Computed values

Compound	Space group	System	Theory	Result
C	Fd-3m	S on C's site next to S on C's site, charge +2, C3v symmetry, atom: the defect's S with the shorter distance to its nearest C, with 3 C and 1 S as neighbours	PBEsol at r²SCAN's lattice	Einstein frequency along the stiffest axis (all other atoms fixed) 725 1/cm
wurtzite AlN	P63mc	Hf on Al's site next to O on N's site, charge -2, C1 symmetry, atom: the defect's O, with 3 Al and 1 Hf as neighbours	RPBE at r²SCAN's lattice	highest single-atom vibrational wavenumber in a 72-site cell with one k-point and all other atoms frozen 650 1/cm